According to GGA-PBEsol, Ba$_4$Pd$_4$LiAg$_3$Zn$_4$ [No. 160] has a DOS near E$_F$ (about ±0.4 eV) of 0.431 states/eV per atom and a mixing enthalpy with respect to R3m BaPdAgZn and R3m BaPdLiZn of -5.955 meV/atom.
According to HSE, CaPd$_2$GeSi [No. 129] has a DOS near E$_F$ (about ±0.4 eV) of 0.375 states/eV per atom.
According to r2SCAN+D3(BJ)-ATM, CaRhCu$_4$ [No. 216] has a DOS near E$_F$ (about ±0.4 eV) of 0.376 states/eV per atom.
At the HSE level, a cadmium substitutional on gold (14-fold site) in LaScAu$_4$In$_2$ [No. 166] (1 in every 16 substituted) shows a DOS near E$_F$ (about ±0.4 eV) of 0.356 states/eV per atom.
At the r²SCAN level, a cadmium substitutional on calcium in BaCaLa$_2$Rh [No. 10] (1 in every 6 substituted) shows a DOS near E$_F$ (about ±0.4 eV) of 0.939 states/eV per atom.
According to r²SCAN, the neutral hafnium vacancy (next to 12 Co, 1 Hf and 3 Nb) in Hf$_3$NbCo$_8$ [No. 160] (36 atoms/cell) has a DOS near E$_F$ (about ±0.4 eV) of 0.907 states/eV per atom, a spin polarization ratio near the Fermi energy of -23.32 %, a total spin moment per cell of 25.55 μ_B and a maximum local spin moment of 1.514 μ_B.
According to rMS-RPBEl, MgSc$_4$In$_3$ [No. 51] has a DOS near E$_F$ (about ±0.4 eV) of 0.778 states/eV per atom.
At the HISS level, a titanium substitutional on silicon in TaSi$_2$ [No. 151] (1 in every 18 substituted) shows a DOS near E$_F$ (about ±0.4 eV) of 0.238 states/eV per atom.
According to MS-PBEl, a lead substitutional on magnesium in MgFe$_2$ [No. 227] (1 in every 8 substituted) has a DOS near E$_F$ (about ±0.4 eV) of 0.851 states/eV per atom, a spin polarization ratio near the Fermi energy of -21.65 %, a total spin moment per cell of 33.45 μ_B and a maximum local spin moment of 2.181 μ_B.
According to r²SCAN, an antimony substitutional on germanium (next to 6 Hf and 3 Pd) in HfPdGe [No. 157] (1 in every 9 substituted) has a DOS near E$_F$ (about ±0.4 eV) of 0.312 states/eV per atom.
According to GGA-PBEsol, the neutral silicon vacancy in GdAl$_2$Si$_2$ [No. 164] (30 atoms/cell) has a DOS near E$_F$ (about ±0.4 eV) of 0.688 states/eV per atom, a spin polarization ratio near the Fermi energy of -45.37 %, a total spin moment per cell of 42.5 μ_B and a maximum local spin moment of 7.005 μ_B.
According to GGA-PBEsol, a palladium substitutional on copper in Ti$_2$CuSn [No. 123] (1 in every 8 substituted) has a DOS near E$_F$ (about ±0.4 eV) of 1.028 states/eV per atom.